DFT results

Crystal	Case	Method	Remark	Result
anatase polymorph of TiO₂ with 1 O-site vacancy and substitution of 2 Ti by Al per 16 formula units	lowest in energy of the arrangements tried, relaxed to σ_ij = 0, P2/m space group	r2SCAN+rVV10	not checked against measurements	mean bond length of Ti 1.933 Å; effective coordination number of Ti 5.8; mean bond length of Al 1.855 Å; effective coordination number of Al 5
dissociation of adsorbed CCO into adsorbed C2 and O on Ru(101̄5)	-	rev-vdW-DF2	not checked against measurements	reaction energy (each species adsorbed separately) -0.94 eV
amorphous SiO₂ with 4.1×10¹⁴ OH/cm²	reaction O-H* + Ru(EtCp)2 → O-Ru(EtCp)* + EtCpH (Ru(EtCp)2 = bis(ethylcyclopentadienyl)ruthenium) at a full inhibitor layer of methanesulfonic acid (bound by MeSO3H + OH* → CH3SO3* + H2O; 3.4 per nm²), 10 Pa gas pressure, 1.45 nm² cell	transition-state theory on r2SCAN+rVV10	not checked against measurements; a spectator ligand has slipped on or left its metal; one patch of a glass that a learned potential made; the slab has a lower form; with estimated vibrations	Arrhenius activation energy of the reaction from the adsorbed state (250 °C) 3.64 eV; log10 of the prefactor of the reaction from the adsorbed state in s⁻¹ (250 °C) 11.1; log10 of the rate constant of the reaction from the adsorbed state in s⁻¹ (250 °C) -24.0; log10 of the reverse rate constant in s⁻¹ (250 °C) 12.7; log10 of the reaction probability per collision (250 °C) -35.8
the gas-phase dissociative ionization e⁻ + SnF3Cl → SnF3⁺ + Cl + 2 e⁻	-	CCSD(T)//ωB97X-D3(BJ)	not checked against measurements	thermochemical threshold energy at 0 K 13.72 eV
magnesium-doped wurtzite ZnO (16.7% of cation sites)	(0001) film, +3% biaxial strain, one Zn₄₀Mg₈O₄₈ SQS	r2SCAN+rVV10	-	volume per cation site 23.94 Å³; c/a ratio 1.499; mean internal parameter u 0.3997; mean in-plane stress (positive if tensile) 5.7 GPa
amorphous InGaZnO4 (cooled at 3 K/ps)	O atom (bonded to 2 In and 1 Zn; 3.81 Å from the defect) at interstitial H (charge +1; as a hydroxyl; nearest metals Zn at 2.6 Å, Ga at 2.6 Å, Zn at 2.7 Å, In at 2.8 Å and In at 3.2 Å)	r2SCAN	not checked against measurements; a learned potential made the glass; includes a lasting rearrangement of the glass; without the cell's charged background, about 0.2 eV higher per unit of positive charge; with the core hole its sign may differ	initial-state O 1s binding-energy shift (relative to its element's mean in the defect-free film) -0.42 eV; initial-state O 1s binding-energy shift (relative to the same atom without the defect) -0.01 eV
gas-phase reaction HfF2(OH)2 → HfF(OH)2 + F	-	a collision-limit estimate on CCSD(T)//PBE0-D3(BJ)	not checked against measurements	log10 of an upper bound on the high-pressure rate constant in s⁻¹ (200 °C) -57.3; log10 of an upper bound on the high-pressure rate constant in s⁻¹ (300 °C) -44.4; log10 of an upper bound on the high-pressure rate constant in s⁻¹ (400 °C) -35.3
reaction Zn(C2H5)(acac)* → Zn(acac)* + C2H5* on Ni(111)	acac: acetylacetonate	harmonic transition-state theory on RPBE//rev-vdW-DF2	no saddle, as the path falls straight to the products	log10 of the backward rate constant in s⁻¹ (300 °C, per site at unit coverages) -0.4; log10 of the reaction probability per collision from the gas (300 °C) -15.9
vapor-phase conversion of TiBr₄ and Si₂H₆ into TiHBr₃ and SiH₃SiH₂Br by exchange of ligands	-	transition-state theory with Eckart tunneling on PW6B95-D3(BJ)//ωB97X-D3(BJ)	not checked against measurements	log10 of the rate constant in cm³ molecule⁻¹ s⁻¹ (100 °C, high-pressure limit) -28.7; log10 of the rate constant in cm³ molecule⁻¹ s⁻¹ (200 °C, high-pressure limit) -25.5; log10 of the rate constant in cm³ molecule⁻¹ s⁻¹ (300 °C, high-pressure limit) -23.4; log10 of the rate constant in cm³ molecule⁻¹ s⁻¹ (400 °C, high-pressure limit) -21.9
surface species SiIOCH(CH₂N(CH₃)₂)(CH₃) on mixed-terminated (Ni/Si) NiSi(111)	-	RPBE//rev-vdW-DF2	the same calculation in rev-vdW-DF2 missed its lab check	formation energy (against CH4(g), NH3(g), H2O(g), SiH4(g), HI(g) and H2(g)) 4.46 eV
SiBrI_ads → SiBr_ads + I_ads on silicon-terminated tetragonal WSi₂(112)	-	harmonic transition-state theory on rev-vdW-DF2	this method missed its lab check on barriers; the saddle is mainly another motion than the bond's breaking	log10 of the forward rate constant in s⁻¹ (200 °C) 11.7; log10 of the forward rate constant in s⁻¹ (300 °C) 11.8; log10 of the forward rate constant in s⁻¹ (400 °C) 11.9; log10 of the backward rate constant in s⁻¹ (300 °C, per site at unit coverages) 9.4
Ga substituting for one Co atom at a depth of 0.9 Å in Co/Si-terminated CoSi(100)	gallium relaxes away from the ideal site	r2SCAN+rVV10 on rescaled rev-vdW-DF2 geometries	the same calculation in rev-vdW-DF2 missed its lab check on pure metals; the slab may have a lower magnetic state; the clean slab may be magnetic	substitution energy (Ga taken from gaseous GaH3 minus 3/2 H2, Co returned to ferromagnetic solid Co) -0.95 eV